We ran rev-vdW-DF2 on the reaction H2O2* → OOH* + H* on Ir(111) precovered with 1.9 (Cp) per nm² (1.61 nm² cell) (remark: the layer has a lower arrangement that the search missed) and found that its r(O···H) of the scissile bond in the transition structure is 1.38 angstrom, its modulus of the imaginary harmonic frequency of the transition structure on a rigid slab is 1044 cm^-1, its net Bader charge on the adsorbate in the activated complex is -0.29 e and its zero-point energy correction to the forward activation energy is -0.18 eV. When the Langmuir–Hinshelwood step H2O* + F* → HF* + OH* on the (0001) surface of Ru precovered with 11.8 F per nm² (slab cell with a surface area of 1.02 nm²) is calculated with rev-vdW-DF2, the r(O···H) of the scissile bond in the transition structure is 1.93 angstrom, the transition-state H–F distance for the bond being formed is 0.97 angstrom, the modulus of the imaginary harmonic frequency of the transition structure on a rigid slab is 532 cm^-1, the net Bader charge on the adsorbate in the activated complex is -0.23 e and the zero-point energy correction to the forward activation energy is -0.07 eV.